| Compound | System | Method | Remark | Result |
|---|---|---|---|---|
| α-cristobalite SiO2(101) surface with 4.9 single silanol groups per nm² | C atom (in C10H15Sr; bonded to 3 H and C; one of 5 alike) of reacted Sr(C5Me5)2 (split into C10H15Sr (on O) and C10H16 (with H from the slab, with no bond to the surface)), coverage = 0.61/nm2 | r²SCAN ΔSCF on r²SCAN+rVV10 geometries | its lab check passed, but had no case like this; other products may be lower | core-level C 1s binding energy (from the vacuum level of the adsorbate-free surface, calibrated to one measured line) 289.71 eV |
| clean (110) surface of tungsten | C atom (in CH3N; bonded to 3 H and N) of the adsorbed product of the step NMe2* → NMe* + CH3* (earlier: NMe2 is adsorbed alone), coverage = 0.88/nm2 | r²SCAN ΔSCF on r²SCAN+rVV10 geometries | its lab check passed, but had no case like this; the product may have lower forms | core-level C 1s binding energy (from the Fermi level, calibrated to one measured line) 285.22 eV |
| hydroxylated (0001) slab of wurtzite ZnO (bridging OH: 5.6 nm⁻²) | C atom (in C3H9Si; bonded to 3 H and Si; one of 3 alike) of reacted SiHMe3 (split into C3H9Si (on O) and H (on Zn)), coverage = 0.92/nm2 | r²SCAN ΔSCF on r²SCAN+rVV10 geometries | its lab check passed, but had no case like this; the slab has an unscreened polarization field; the slab's own field lowers the top's lines by roughly 0.2 eV against the substrate's; other products may be lower | core-level C 1s binding energy (from the vacuum level of the adsorbate-free surface, calibrated to one measured line) 287.24 eV |
| bare, unpassivated NiSi(010) (space group No. 62, Pnma setting, b shortest) | C atom (bonded to H and 2 C, and to Ni of the surface) of intact adsorbed RuCp2, coverage = 0.89/nm2 | r²SCAN ΔSCF on r²SCAN+rVV10 geometries | its lab check passed, but had no case like this; the thin slab distorts; the surface is metastable, as it has a lower form; partly dissociated, with a bond stretched by over 18% | core-level C 1s binding energy (from the Fermi level, calibrated to one measured line) 284.21 eV |
| clean (111) surface of platinum | C atom (bonded to H, O and 2 C) of intact adsorbed iPrOH, coverage = 0.94/nm2 | RPBE ΔSCF on r²SCAN+rVV10 geometries | - | core-level C 1s binding energy (from the Fermi level, calibrated to one measured line) 285.70 eV |
| β-Si3N4(0001) surface with 6.0 NH2 and 6.0 NH groups per nm² | C atom (in a molecule with no bond to the surface; bonded to 3 H and N; one of 4 alike) of intact adsorbed Zr(NEtMe)4, coverage = 0.67/nm2 | PBEsol ΔSCF on r²SCAN+rVV10 geometries | its lab check passed, but had no case like this | core-level C 1s binding energy (from the vacuum level of the adsorbate-free surface, calibrated to one measured line) 289.60 eV |
| a-HfO2 (6.7 OH/nm²) | C atom (in C9H21O3Ti; bonded to 3 H and C; one of 6 alike) of the adsorbed product of the step O-H* + Ti(OiPr)4 → O-Ti(OiPr)3* + iPrOH, coverage = 0.84/nm2 | PBEsol ΔSCF on r²SCAN+rVV10 geometries | its lab check passed, but had no case like this; one small patch, and a learned potential made the glass; the product may have lower forms | core-level C 1s binding energy (from the vacuum level of the adsorbate-free surface, calibrated to one measured line) 289.42 eV |
| Si(100)-(2×1), with one OH and one H on each dimer, and every OH on the same side of the row | C atom (in a molecule with no bond to the surface; bonded to 3 H and Si; one of 3 alike) of intact adsorbed SiMe3(OEt), coverage 0.85 per nm² | r²SCAN ΔSCF on r²SCAN+rVV10 geometries | its lab check passed, but had no case like this; the surface is metastable, as it has a lower form | core-level C 1s binding energy (from the vacuum level of the adsorbate-free surface, calibrated to one measured line) 289.51 eV |
| hydroxylated monoclinic ZrO2(001), with 7.5 bridging OH per nm² | C atom (in C9H17N2Zr; bonded to 3 H and N; C-N 1.47 Å; one of 2 alike) of the adsorbed product of the step O-H* + ZrCp(NMe2)3 → O-Zr(C5H5)(NMe2)2* + HNMe2, coverage 0.93 per nm² | HSE06 ΔSCF on r²SCAN+rVV10 geometries | its lab check passed, but had no case like this; the product may have lower forms | core-level C 1s binding energy (from the vacuum level of the adsorbate-free surface, calibrated to one measured line) 290.43 eV |
| clean (111) surface of iridium | C atom (bonded to 2 H, N and C) of intact adsorbed HNEtMe, coverage = 0.98/nm2 | r²SCAN ΔSCF on r²SCAN+rVV10 geometries | its lab check passed, but had no case like this | core-level C 1s binding energy (from the Fermi level, calibrated to one measured line) 285.50 eV |
| clean (0001) surface of ruthenium | C atom (bonded to H, 2 C and Co; C-C 1.46 Å, C-Co 2.11 Å) of intact adsorbed CoCp2, coverage = 0.99/nm2 | RPBE ΔSCF on r²SCAN+rVV10 geometries | its lab check passed, but had no case like this; may be in another magnetic state | core-level C 1s binding energy (from the Fermi level, calibrated to one measured line) 285.00 eV |
| 4H-SiC(000-1), with one H on each top C atom | surface C atom (bonded to 3 Si, and to O of the adsorbate; level with the adsorbate-free surface's top heavy atom) beside reacted O2 (turned into HO2 (with H from the slab, on C)), coverage 1.02 per nm² | HSE06 ΔSCF on r²SCAN+rVV10 geometries | other products may be lower | core-level C 1s binding energy (from the vacuum level of the adsorbate-free surface, calibrated to one measured line) 287.83 eV; core-level C 1s binding-energy shift (relative to the substrate's own line) 1.86 eV |
| clean (0001) surface of cobalt | C atom (bonded to 2 H, C and Ga; C-C 1.53 Å, C-Ga 2.05 Å; one of 2 alike) of intact adsorbed GaEt3, coverage = 1.19/nm2 | RPBE ΔSCF on r²SCAN+rVV10 geometries | its lab check passed, but had no case like this; at best metastable, as a reacted form is lower | core-level C 1s binding energy (from the Fermi level, calibrated to one measured line) 283.21 eV |
| bare, unpassivated (100) TiN | C atom (in C2H6N; bonded to 3 H and N; one of 2 alike) of the adsorbed product of the step ZrCp(NMe2)3 → Zr(C5H5)(NMe2)2* + NMe2*, coverage = 0.86/nm2 | RPBE ΔSCF on r²SCAN+rVV10 geometries | its lab check passed, but had no case like this; the program warned about the relaxation's electronic state; the product may have lower forms; the hole is probably overscreened in this small cell | core-level C 1s binding energy (from the Fermi level, calibrated to one measured line) 286.10 eV |
| clean (110) surface of tantalum | C atom (in C2H5Al; bonded to 2 H and Al, and to 2 Ta of the surface) of reacted AlMe2Cl (split into C2H5Al (on Ta), H (on Ta) and Cl (on Ta)), coverage = 0.81/nm2 | RPBE ΔSCF on r²SCAN+rVV10 geometries | its lab check passed, but had no case like this; other products may be lower | core-level C 1s binding energy (from the Fermi level, calibrated to one measured line) 283.25 eV |
| adsorbate-free cubic-phase TaN(100) with structural distortion | C atom (bonded to H and 2 C; C-C 1.40 to 1.46 Å) of intact adsorbed Pt(MeCp)Me3, coverage = 0.65/nm2 | PBEsol ΔSCF on r²SCAN+rVV10 geometries | its lab check passed, but had no case like this; the thin slab distorts; the surface is metastable, as it has a lower form; partly dissociated, with a bond stretched by over 18%; the slab is probably too thin, so it may be 0.4 eV off | core-level C 1s binding energy (from the Fermi level, calibrated to one measured line) 284.60 eV |
| bare, unpassivated (10-10) AlN | C atom (in C2H6N; bonded to 3 H and N; one of 2 alike) of reacted Ta(NMe2)5 (split into C8H24N4Ta (on Al and N) and C2H6N (on Al)), coverage = 0.59/nm2 | HSE06 ΔSCF on r²SCAN+rVV10 geometries | its lab check passed, but had no case like this; other products may be lower | core-level C 1s binding energy (from the vacuum level of the adsorbate-free surface, calibrated to one measured line) 290.10 eV |
| a-Al2O3 (7.2 OH/nm²) | C atom (bonded to 3 H and C; one of 4 alike) of intact adsorbed Hf(OEt)4, coverage = 0.45/nm2 | r²SCAN ΔSCF on r²SCAN+rVV10 geometries | its lab check passed, but had no case like this; one small patch, and a learned potential made the glass; the surface is metastable, as it has a lower form; a bond of the surface opens | core-level C 1s binding energy (from the vacuum level of the adsorbate-free surface, calibrated to one measured line) 289.71 eV |
| clean (111) surface of aluminum | C atom (in C5H7CuO2; bonded to O and 2 C; one of 2 alike) of the adsorbed product of the step Cu(acac)2 → Cu(acac)* + acac*, coverage = 0.91/nm2 | RPBE ΔSCF on r²SCAN+rVV10 geometries | its lab check passed, but had no case like this; the product may have lower forms; a charge-transfer final state, so the main line may lie higher | core-level C 1s binding energy (from the Fermi level, calibrated to one measured line) 285.86 eV |
| clean (110) surface of molybdenum | C atom (in C2H6Al; bonded to 3 H and Al) of the adsorbed product of the step AlHMe2 → AlMe2* + H*, coverage = 0.89/nm2 | PBEsol ΔSCF on r²SCAN+rVV10 geometries | its lab check passed, but had no case like this; the product may have lower forms | core-level C 1s binding energy (from the Fermi level, calibrated to one measured line) 283.40 eV |
| bare, unpassivated (10-10) GaN | C atom (bonded to 3 H and Si; one of 3 alike) of intact adsorbed SiMe3Cl, coverage = 1.01/nm2 | PBEsol ΔSCF on r²SCAN+rVV10 geometries | its lab check passed, but had no case like this; at best metastable, as a reacted form is lower | core-level C 1s binding energy (from the vacuum level of the adsorbate-free surface, calibrated to one measured line) 289.66 eV |
| fluorinated anatase TiO2(101), with 5.2 terminal F and 5.2 bridging F per nm² | C atom (bonded to 2 O and C) of intact adsorbed acetic acid, coverage 0.86 per nm² | HSE06 ΔSCF on r²SCAN+rVV10 geometries | its lab check passed, but had no case like this; less sure, as electrons probably drifted into a level that the hole pulls down | core-level C 1s binding energy (from the vacuum level of the adsorbate-free surface, calibrated to one measured line) 296.34 eV |
| H–Ge(100)(2×1) with one Ge–H bond per dimer atom | C atom (in C2H6Ga; bonded to 3 H and Ga; one of 2 alike) of the adsorbed product of the step Ge-H* + GaMe3 → Ge-GaMe2* + CH4, coverage = 0.78/nm2 | HSE06 ΔSCF on r²SCAN+rVV10 geometries | its lab check passed, but had no case like this; the product may have lower forms | core-level C 1s binding energy (from the vacuum level of the adsorbate-free surface, calibrated to one measured line) 288.42 eV |
| unpassivated diamond (100) 2×1 with symmetric dimers | C atom (in C5H7O2; bonded to O and 2 C, and to C of the surface) of reacted acetylacetone (enol) (split into C5H7O2 (on C) and H (on C)), coverage = 0.99/nm2 | r²SCAN ΔSCF on r²SCAN+rVV10 geometries | other products may be lower | core-level C 1s binding energy (from the vacuum level of the adsorbate-free surface, calibrated to one measured line) 291.91 eV; core-level C 1s binding-energy shift (relative to the substrate's own line) 0.96 eV; initial-state part of the C 1s shift (relative to the substrate's own line) 0.57 eV; final-state (screening) part of the C 1s shift (relative to the substrate's own line) 0.39 eV |
| bare GaAs(110) | C atom (bonded to 3 H and Si; one of 6 alike) of intact adsorbed SiMe3(NHSiMe3), coverage 0.74 per nm² | r²SCAN ΔSCF on r²SCAN+rVV10 geometries | its lab check passed, but had no case like this | core-level C 1s binding energy (from the vacuum level of the adsorbate-free surface, calibrated to one measured line) 289.66 eV |
| bare Cu(100) | C atom (bonded to 3 H and Si; one of 3 alike) of intact adsorbed SiMe3Cl, coverage 0.99 per nm² | PBEsol ΔSCF on r²SCAN+rVV10 geometries | its lab check passed, but had no case like this; the hole is probably overscreened in this small cell | core-level C 1s binding energy (from the Fermi level, calibrated to one measured line) 284.49 eV |
| bare bixbyite In2O3(111) | C atom (bonded to 3 H and N; C-N 1.44 Å) of intact adsorbed HfCp(NMe2)3, coverage 0.56 per nm² | r²SCAN ΔSCF on r²SCAN+rVV10 geometries | its lab check passed, but had no case like this; at best metastable, as a reacted form is lower | core-level C 1s binding energy (from the vacuum level of the adsorbate-free surface, calibrated to one measured line) 290.45 eV |
| bare β-Ga2O3 (010) surface | C atom (bonded to 3 H and C; C-C 1.52 Å) of intact adsorbed acetylacetone (enol), coverage = 0.73/nm2 | PBEsol ΔSCF on r²SCAN+rVV10 geometries | its lab check passed, but had no case like this; the surface is metastable, as it has a lower form; at best metastable, as a reacted form is lower; a bond of the surface opens | core-level C 1s binding energy (from the vacuum level of the adsorbate-free surface, calibrated to one measured line) 289.96 eV |
| clean (111) surface of palladium | C atom (bonded to 3 H and O) of intact adsorbed MeOH, coverage = 0.95/nm2 | RPBE ΔSCF on r²SCAN+rVV10 geometries | - | core-level C 1s binding energy (from the Fermi level, calibrated to one measured line) 285.85 eV |